First-principles data

Within ωB97X-D3(BJ), the activated complex in the gas-phase protolytic reaction between Rh(CH$_2$CHCH$_2$)(CO)$_2$ and N$_2$H$_4$ that yields Rh(NH$_2$NH)(CO)$_2$ and CH$_3$CHCH$_2$ (along the singlet reaction coordinate) is found to have a d(Rh–C) of the breaking bond of 2.30 Å, a Mayer bond order of the scissile rhodium–carbon bond of 0.62, a d(H–N) of the breaking bond of 1.43 Å, a Mayer bond order of the scissile hydrogen–nitrogen bond of 0.32, a length of the forming Rh–N bond of 2.05 Å and a BO_Mayer(Rh–N) of the forming bond of 0.61.